Si2N2O in Cmc21, No. 36, Al-for-Si substitution neighboring a F-for-O substitution, most favourable atomic arrangement for each defect charge | r2SCAN (remark: the pair may not be bound; not checked against measurements) | trace of the relaxation volume tensor for q = -2, EF at the VBM 9.2 Å³ | relaxation volume in charge state -2 with the Fermi level at the conduction band minimum -12.1 Å³ | biaxial strain coefficient of the formation energy ((001) plane, tensile strain positive) in charge state -2, Fermi energy at the valence-band maximum -95 meV/% | formation energy strain slope, uniaxial tension ∥ [100], q = -2, EF − E_VBM = 0 -31 meV/%
amorphous In-Ga oxide (In:Ga = 1:5), Ga atom (bonded to 5 O at 1.91 to 2.05 Å), defect-free, quenched sample 3 | r2SCAN with semicore states (remark: such values missed their lab check; a learned potential made the glass) | NQCC C_Q for Ga-71 23.7 MHz
bare Cu(111), Cu atom (in C10H14CuO4; bonded to 2 O and C, and to 3 Cu of the surface) of the adsorbed product of the step Cu(acac)2 → Cu(acac)* + acac*, coverage 1.14 per nm² | r2SCAN ΔSCF on r2SCAN+rVV10 geometries (remark: its lab check passed, but had no case like this; the product may have lower forms; less sure for a transition metal in a compound) | BE(Cu 2p3/2) relative to the Fermi edge with single-line experimental calibration 931.87 eV | Cu 2p3/2 BE shift from the substrate signal -0.93 eV | Cu 2p3/2 XPS shift due to initial-state effects, measured from the substrate's own peak -1.16 eV | screening component of the substrate-referenced copper 2p3/2 binding-energy shift 0.23 eV
w-AlN, C-for-N substitution neighboring a C-for-N substitution, in the q = 0 charge state | r2SCAN (remark: such values missed their lab check, which had only other elements) | Al 2p EB(defective) − EB(pristine) in the initial-state picture for an atom 1.5 Å from the defect centre -0.24 eV | Al 2p EB(defective) − EB(pristine) in the initial-state picture for an atom 2.0 Å from the defect centre -0.33 eV | Al 2p core-electron binding energy shift ΔCEBE referenced to defect-free bulk (initial-state model, mean of 2 atoms at a distance of 2.5 Å from the defect centre) -0.36 eV | Al 2p core-electron binding energy shift ΔCEBE referenced to defect-free bulk (initial-state model, mean of 2 atoms at a distance of 2.9 Å from the defect centre) -0.03 eV | Al 2p EB(defective) − EB(pristine) in the initial-state picture for an atom 3.3 Å from the defect centre 0.54 eV
non-crystalline Ga-Zn oxide of metal composition Ga:Zn = 2:1, O atom (bonded to 1 Ga and 2 Zn; 3.69 Å from the defect) at an O vacancy holding one H (charge +1; as H on metal; the missing O was bonded to 2 Ga and 1 Zn; nearest metals Ga at 1.6 Å, Zn at 1.9 Å, Ga at 2.1 Å, Zn at 3.4 Å and Zn at 3.7 Å) | LAK on r2SCAN geometries (remark: such values missed their lab check; a learned potential made the glass) | C_Q(¹⁷O) 6.22 MHz
wet chemical oxidation of the Si-Si bond in silicon (cluster model Si(OH)3-SiH2SiH3) by aqueous HO2⁻, 1 M etchant, +3 explicit H2O, multi-step oxidation | PBE0-D3(BJ)/SMD//B3LYP-D4 (remark: this method missed its lab check; the change with temperature is unreliable) | log10 of the per-bond transition state theory rate in s⁻¹ at 80 °C in 1 M etchant 6.5
loss of one Cl atom from adsorbed AlCl2F to the surface, forming AlClF* and Cl*, on Al-terminated NiAl(100) | rev-vdW-DF2 (remark: this method missed its lab check) | barrier height from the adsorbed reactant to the transition state 0.24 eV | transition-state level on the energy profile, with the gas-phase reactant as zero -2.50 eV
HBr adsorbed on the clean RuO2(110) surface, coverage 0.85 per nm², reacted: split into Br (on Ru) and H (on O), 1 Br-H bond opened | RPBE (remark: the same calculation in r2SCAN+rVV10 missed its lab check; the slab's magnetism is unchecked) | reactive adsorption energy E_ads vs. gas-phase adsorbate (more negative = stronger binding) -1.56 eV
gas-phase ligand exchange PtH(CH3)(1,5-cyclooctadiene) + SiH4 → PtH2(1,5-cyclooctadiene) + SiH3CH3, cod: 1,5-cyclooctadiene | ωB97X-D3(BJ) | distance between the Pt and C atoms of the reacting bond in the first reactant 2.06 Å | Pt–C Mayer bond order in the first reactant (reacting bond) 0.91 | Hirshfeld charge q_Pt in reactant 1 0.27 e | d(Si–H) of the reacting bond in the second reactant 1.48 Å | MBO of the reacting Si–H bond in reactant 2 0.96 | Hirshfeld (stockholder) charge of silicon in the second reactant 0.29 e
the reaction MoO2(acac)2(g) + 6 SiH4(g) → Mo(s) + 2 CH2CCHCCH(g) + 6 SiO(g) + 15 H2(g), acac: acetylacetonate | CCSD(T) with measured sublimation enthalpies | ΔH(298 K) of reaction 14.10 eV
bare β-Si3N4(0001), F atom (in BF2; bonded to B) of reacted BF3 (split into BF2 (on N and Si) and F (on Si)), coverage 0.67 per nm² | r2SCAN on r2SCAN+rVV10 geometries (remark: the surface is metastable, as it has a lower form; other products may be lower) | initial-state Bader charge of F (no core hole) -0.81 e | net Bader charge of the core-ionized fluorine atom, core-hole charge included 0.01 e | adsorbate's uptake of Bader electrons in response to core ionisation (overstates the charge transfer) 0.27
reaction Cu(C2H5)* → Cu* + C2H5* on Al/Cu-terminated θ-CuAl2(101) | rev-vdW-DF2 | r(Cu···C) of the scissile bond in the transition structure 2.78 Å | magnitude of the TS imaginary frequency with the slab atoms held fixed 37 cm^-1 | Bader charge on the adsorbate in the transition state (net) -1.54 e | ΔE_ZPE‡ for the forward reaction -0.01 eV